Simulation summary

* GaSiTe (No. 166), free holes: HSE06 + spin-orbit coupling Seebeck coefficient at 600 K (doping 1e+18 per cm³) 452 μV/K, Seebeck coefficient at 600 K (doping 1e+19 per cm³) 259 μV/K, Seebeck coefficient at 600 K (doping 1e+20 per cm³) 102 μV/K
* Li2CuAs (No. 194), negative charge carriers (e⁻): HSE06 + spin-orbit coupling Seebeck coefficient at 600 K (doping 1e+18 per cm³) 42 μV/K, Seebeck coefficient at 600 K (doping 1e+19 per cm³) 41 μV/K, Seebeck coefficient at 600 K (doping 1e+20 per cm³) 28 μV/K, Seebeck coefficient at 600 K (doping 1e+21 per cm³) -24 μV/K
* SrZr(BO3)2 (No. 148), free holes: r²SCAN + spin-orbit coupling Seebeck coefficient at 600 K (doping 1e+18 per cm³) 790 μV/K, Seebeck coefficient at 600 K (doping 1e+19 per cm³) 592 μV/K, Seebeck coefficient at 600 K (doping 1e+20 per cm³) 394 μV/K, Seebeck coefficient at 600 K (doping 1e+21 per cm³) 201 μV/K
* GaTeCl (No. 58), negative charge carriers (e⁻): HSE06 + spin-orbit coupling Seebeck coefficient at 600 K (doping 1e+18 per cm³) -656 μV/K, Seebeck coefficient at 600 K (doping 1e+19 per cm³) -458 μV/K, Seebeck coefficient at 600 K (doping 1e+20 per cm³) -264 μV/K, Seebeck coefficient at 600 K (doping 1e+21 per cm³) -98 μV/K
* SbF5 (No. 15), negative charge carriers (e⁻): HSE06 + spin-orbit coupling Seebeck coefficient at 600 K (doping 1e+18 per cm³) -560 μV/K, Seebeck coefficient at 600 K (doping 1e+19 per cm³) -363 μV/K, Seebeck coefficient at 600 K (doping 1e+20 per cm³) -177 μV/K, Seebeck coefficient at 600 K (doping 1e+21 per cm³) -55 μV/K
* Zn2SiO4 (No. 121), negative charge carriers (e⁻): r²SCAN + spin-orbit coupling Seebeck coefficient at 600 K (doping 1e+18 per cm³) -456 μV/K, Seebeck coefficient at 600 K (doping 1e+19 per cm³) -262 μV/K, Seebeck coefficient at 600 K (doping 1e+20 per cm³) -99 μV/K
* YOF (No. 70), free holes: r²SCAN + spin-orbit coupling Seebeck coefficient at 600 K (doping 1e+18 per cm³) 802 μV/K, Seebeck coefficient at 600 K (doping 1e+19 per cm³) 604 μV/K, Seebeck coefficient at 600 K (doping 1e+20 per cm³) 407 μV/K, Seebeck coefficient at 600 K (doping 1e+21 per cm³) 215 μV/K
* half-Heusler ThNiSn, free holes: HSE06 + spin-orbit coupling Seebeck coefficient at 600 K (doping 1e+18 per cm³) -5 μV/K, Seebeck coefficient at 600 K (doping 1e+19 per cm³) 114 μV/K, Seebeck coefficient at 600 K (doping 1e+20 per cm³) 156 μV/K, Seebeck coefficient at 600 K (doping 1e+21 per cm³) 83 μV/K
* Zr2TiO6 (No. 136), free holes: r²SCAN + spin-orbit coupling Seebeck coefficient at 600 K (doping 1e+18 per cm³) 671 μV/K, Seebeck coefficient at 600 K (doping 1e+19 per cm³) 472 μV/K, Seebeck coefficient at 600 K (doping 1e+20 per cm³) 277 μV/K, Seebeck coefficient at 600 K (doping 1e+21 per cm³) 106 μV/K
* ZnGaAlSe4 (No. 82), free holes: HSE06 + spin-orbit coupling Seebeck coefficient at 600 K (doping 1e+18 per cm³) 666 μV/K, Seebeck coefficient at 600 K (doping 1e+19 per cm³) 469 μV/K, Seebeck coefficient at 600 K (doping 1e+20 per cm³) 280 μV/K, Seebeck coefficient at 600 K (doping 1e+21 per cm³) 125 μV/K
* L21 Ru2TiSi, free holes: HSE06 + spin-orbit coupling Seebeck coefficient at 600 K (doping 1e+18 per cm³) 495 μV/K, Seebeck coefficient at 600 K (doping 1e+19 per cm³) 303 μV/K, Seebeck coefficient at 600 K (doping 1e+20 per cm³) 134 μV/K
* Ga2AlTe3 (No. 12), negative charge carriers (e⁻): r²SCAN + spin-orbit coupling Seebeck coefficient at 600 K (doping 1e+18 per cm³) -636 μV/K, Seebeck coefficient at 600 K (doping 1e+19 per cm³) -438 μV/K, Seebeck coefficient at 600 K (doping 1e+20 per cm³) -247 μV/K, Seebeck coefficient at 600 K (doping 1e+21 per cm³) -100 μV/K
* PbPdF4 (No. 140), free holes: HSE06 + spin-orbit coupling Seebeck coefficient at 600 K (doping 1e+18 per cm³) 620 μV/K, Seebeck coefficient at 600 K (doping 1e+19 per cm³) 422 μV/K, Seebeck coefficient at 600 K (doping 1e+20 per cm³) 231 μV/K, Seebeck coefficient at 600 K (doping 1e+21 per cm³) 85 μV/K
* TbAuSn (No. 186), free holes: HSE06 hybrid DFT Seebeck coefficient at 600 K (doping 1e+18 per cm³) -20 μV/K, Seebeck coefficient at 600 K (doping 1e+19 per cm³) -19 μV/K, Seebeck coefficient at 600 K (doping 1e+20 per cm³) -12 μV/K, Seebeck coefficient at 600 K (doping 1e+21 per cm³) 11 μV/K
* ordered Ga0.75Al0.25N (No. 8), free holes: r²SCAN + spin-orbit coupling Seebeck coefficient at 600 K (doping 1e+18 per cm³) 734 μV/K, Seebeck coefficient at 600 K (doping 1e+19 per cm³) 536 μV/K, Seebeck coefficient at 600 K (doping 1e+20 per cm³) 340 μV/K, Seebeck coefficient at 600 K (doping 1e+21 per cm³) 157 μV/K
* SrGa2Se2S2 (No. 66), negative charge carriers (e⁻): HSE06 + spin-orbit coupling Seebeck coefficient at 600 K (doping 1e+18 per cm³) -504 μV/K, Seebeck coefficient at 600 K (doping 1e+19 per cm³) -312 μV/K, Seebeck coefficient at 600 K (doping 1e+20 per cm³) -158 μV/K, Seebeck coefficient at 600 K (doping 1e+21 per cm³) -60 μV/K
* BaAg2TiSe3S (No. 1), free holes: r²SCAN + spin-orbit coupling (remark: The undoped crystal's own electrons and holes change the coefficient by 10 μV/K or more up to 10¹⁸ per cm³ at 900 K, and the second set's often at heavier doping and lower temperature too. Those values hang on the gap, and on giving electrons and holes the same relaxation time. r2SCAN usually makes a gap too narrow. HSE06 gives these bands a gap of 1.33 eV) Seebeck coefficient at 600 K (doping 1e+18 per cm³) 489 μV/K, Seebeck coefficient at 600 K (doping 1e+19 per cm³) 296 μV/K, Seebeck coefficient at 600 K (doping 1e+20 per cm³) 124 μV/K
* CdGaAsS (No. 160), free holes: r²SCAN + spin-orbit coupling (remark: The undoped crystal's own electrons and holes change the coefficient by 10 μV/K or more up to 10¹⁸ per cm³ at 900 K, and the second set's often at heavier doping and lower temperature too. Those values hang on the gap, and on giving electrons and holes the same relaxation time. r2SCAN usually makes a gap too narrow. HSE06 gives these bands a gap of 1.30 eV) Seebeck coefficient at 600 K (doping 1e+18 per cm³) 523 μV/K, Seebeck coefficient at 600 K (doping 1e+19 per cm³) 333 μV/K, Seebeck coefficient at 600 K (doping 1e+20 per cm³) 180 μV/K, Seebeck coefficient at 600 K (doping 1e+21 per cm³) 66 μV/K
* orthorhombic CaCl2 (Pnnm), holes: r²SCAN + spin-orbit coupling Seebeck coefficient at 600 K (doping 1e+18 per cm³) 836 μV/K, Seebeck coefficient at 600 K (doping 1e+19 per cm³) 638 μV/K, Seebeck coefficient at 600 K (doping 1e+20 per cm³) 440 μV/K, Seebeck coefficient at 600 K (doping 1e+21 per cm³) 247 μV/K
* ordered Mg0.75Cd0.25O (No. 31), negative charge carriers (e⁻): r²SCAN + spin-orbit coupling Seebeck coefficient at 600 K (doping 1e+18 per cm³) -445 μV/K, Seebeck coefficient at 600 K (doping 1e+19 per cm³) -252 μV/K, Seebeck coefficient at 600 K (doping 1e+20 per cm³) -93 μV/K
* α-CdCrO4, negative charge carriers (e⁻): HSE06 + spin-orbit coupling Seebeck coefficient at 600 K (doping 1e+18 per cm³) -757 μV/K, Seebeck coefficient at 600 K (doping 1e+19 per cm³) -559 μV/K, Seebeck coefficient at 600 K (doping 1e+20 per cm³) -363 μV/K, Seebeck coefficient at 600 K (doping 1e+21 per cm³) -182 μV/K
* Bi2GeO5 (Cmc21), holes: r²SCAN + spin-orbit coupling Seebeck coefficient at 600 K (doping 1e+18 per cm³) 735 μV/K, Seebeck coefficient at 600 K (doping 1e+19 per cm³) 537 μV/K, Seebeck coefficient at 600 K (doping 1e+20 per cm³) 342 μV/K, Seebeck coefficient at 600 K (doping 1e+21 per cm³) 167 μV/K
* antifluorite Rb2S, negative charge carriers (e⁻): HSE06 + spin-orbit coupling Seebeck coefficient at 600 K (doping 1e+18 per cm³) -450 μV/K, Seebeck coefficient at 600 K (doping 1e+19 per cm³) -257 μV/K, Seebeck coefficient at 600 K (doping 1e+20 per cm³) -95 μV/K
* ordered Mg0.2Cd0.8Te (No. 160), free holes: r²SCAN + spin-orbit coupling Seebeck coefficient at 600 K (doping 1e+18 per cm³) 540 μV/K, Seebeck coefficient at 600 K (doping 1e+19 per cm³) 344 μV/K, Seebeck coefficient at 600 K (doping 1e+20 per cm³) 168 μV/K, Seebeck coefficient at 600 K (doping 1e+21 per cm³) 63 μV/K